1. m-HfO<sub>2</sub>, V<sub>Hf</sub>-V<sub>O</sub> pair, oxygen site having 3 hafnium neighbours, mean distance 2.08 Å, excess of spin-up over spin-down worth 2 μB at charge +2 and 1 μB at charge +1: r²SCAN + one-dimensional multiphonon theory with HSE06 coupling (remark: one charge would lose its carrier to a band; the host also self-traps holes; from an extrapolated curve; such values missed their lab check badly, and real capture can be far faster) σ<sub>p</sub>(T = 300 K) for direct multiphonon capture of a hole at a defect of charge +1 7.3e-22 cm²
2. indium gallium zinc oxide (InGaZnO<sub>4</sub>) (space group P2/m, no. 10), Mg<sub>Zn</sub>-N<sub>O</sub> pair, cation-ordered structure, O site coordinated by 2 Ga + 2 Zn, average distance 2.03 Å, total magnetic moment 1 μB for q = +2 and 0 μB for q = +1, metastable configuration for q = +2: HISS + one-dimensional multiphonon theory with HSE06 coupling (remark: one charge is never the lowest (negative U); the pair isn't bound at some charges; from an extrapolated curve; such values missed their lab check badly, and real capture can be far faster) σ<sub>p</sub>(T = 300 K) for direct multiphonon capture of a hole at a defect of charge +1 5.8e-18 cm²
3. c-Si, Pt<sub>Si</sub>-Si<sub>i</sub> pair, net magnetization 1 μB (q = +1), 0 μB (q = 0): HISS + one-dimensional multiphonon theory with HSE06 coupling (remark: it has rearranged away from the named sites; from an extrapolated curve; near or past the s-wave limit, so it only shows fast capture; such values missed their lab check badly, and real capture can be far faster) σ<sub>p</sub>(T = 300 K) for direct multiphonon capture of a hole at a defect of charge 0 2.5e-13 cm²
4. BN (space group F-43m, no. 216), B<sub>N</sub>, net magnetization 0 μB (q = +2), 1 μB (q = +1): r²SCAN + one-dimensional multiphonon theory with HSE06 coupling (remark: the spin is unsure; one charge would lose its carrier to a band; such values missed their lab check badly, and real capture can be far faster) σ<sub>p</sub>(T = 300 K) for direct multiphonon capture of a hole at a defect of charge +1 4.4e-21 cm²
5. anatase TiO2 (space group I41/amd), N on O's site, net spin 1 μB at charge 0 and 0 μB at charge -1: HSE06 + one-dimensional multiphonon theory (remark: one charge is never the lowest (negative U); the host also self-traps holes; other routes probably dominate; such values missed their lab check badly, and real capture can be far faster) σ<sub>p</sub>(T = 300 K) for direct multiphonon capture of a hole at a defect of charge -1 3.4e-15 cm², σ<sub>p</sub>(T = 150 K) for direct multiphonon capture of a hole at a defect of charge -1 5.5e-15 cm², σ<sub>p</sub>(T = 450 K) for direct multiphonon capture of a hole at a defect of charge -1 3e-15 cm², direct multiphonon hole capture coefficient at 300 K for the defect in charge state -1 3.3e-08 cm³/s, E<sub>a</sub>(σ<sub>p</sub>) near 300 K, q = -1 before capture -0.01 eV
6. wurtzite GaN (space group P6<sub>3</sub>mc, no. 186), As<sub>N</sub>-F<sub>N</sub> pair, overall spin moment 0 μB when the defect charge is +2, 1 μB when it is +1, metastable arrangement when it is +2: r²SCAN + one-dimensional multiphonon theory with HSE06 coupling (remark: one charge is never the lowest (negative U); from an extrapolated curve; near or past the s-wave limit, so it only shows fast capture; such values missed their lab check badly, and real capture can be far faster) direct multiphonon-emission cross section for conduction-band electron capture at 300 K, q = +2 1.2e-13 cm²
7. beta-Ga<sub>2</sub>O<sub>3</sub>, Pd<sub>Ga</sub>, gallium site having 6 oxygen neighbours, mean distance 2.00 Å, excess of spin-up over spin-down worth 1 μB at charge 0 and 2 μB at charge -1: r²SCAN + one-dimensional multiphonon theory with HSE06 coupling (remark: such values missed their lab check badly, and real capture can be far faster) direct multiphonon-emission cross section for conduction-band electron capture at 300 K, q = 0 9.2e-17 cm²
8. bixbyite In2O3 (space group Ia-3), interstitial N, net spin 2 μB at charge +1 and 1 μB at charge 0: DD-r²SCAN + one-dimensional multiphonon theory with HSE06 coupling (remark: other routes probably dominate; such values missed their lab check badly, and real capture can be far faster) direct multiphonon-emission cross section for conduction-band electron capture at 300 K, q = +1 1.7e-17 cm²
9. 4H-CSi (space group P6<sub>3</sub>mc, no. 186), Al<sub>C</sub>, at a hexagonal (h) C lattice site, total spin moment 2 μB in the +1 charge state and 1 μB in the 0 charge state: DD-r²SCAN + one-dimensional multiphonon theory with HSE06 coupling (remark: the same atoms are lower as another defect; the spin is unsure; from an extrapolated curve; other routes probably dominate; such values missed their lab check badly, and real capture can be far faster) direct multiphonon-emission cross section for conduction-band electron capture at 300 K, q = +1 1e-24 cm², σ<sub>p</sub>(T = 300 K) for direct multiphonon capture of a hole at a defect of charge 0 1.7e-19 cm²
10. quartz (O<sub>2</sub>Si) (space group P3<sub>2</sub>21, no. 154), V<sub>O</sub>-H<sub>i</sub> pair, net magnetization 0 μB (q = +3), 1 μB (q = +2): HISS + one-dimensional multiphonon theory with HSE06 coupling (remark: one charge is never the lowest (negative U); the pair isn't bound at some charges; an unsure charge correction; the carrier changes its orbital on the way; from an extrapolated curve; other routes probably dominate; such values missed their lab check badly, and real capture can be far faster) direct multiphonon-emission cross section for conduction-band electron capture at 300 K, q = +3 2.4e-17 cm²
11. argutite (GeO<sub>2</sub>), vanadium-for-germanium substitution, net magnetization 1 μB (q = 0), 2 μB (q = -1): DD-r²SCAN + one-dimensional multiphonon theory with HSE06 coupling (remark: other routes probably dominate; such values missed their lab check badly, and real capture can be far faster) direct multiphonon-emission cross section for conduction-band electron capture at 300 K, q = 0 9.9e-23 cm²
12. zinc-blende GaAs (space group F-43m), Cu on Ga's site, net spin 2 μB at charge 0 and 1 μB at charge -1: HISS + one-dimensional multiphonon theory with HSE06 coupling (remark: from an extrapolated curve; such values missed their lab check badly, and real capture can be far faster) σ<sub>p</sub>(T = 300 K) for direct multiphonon capture of a hole at a defect of charge -1 5.5e-14 cm²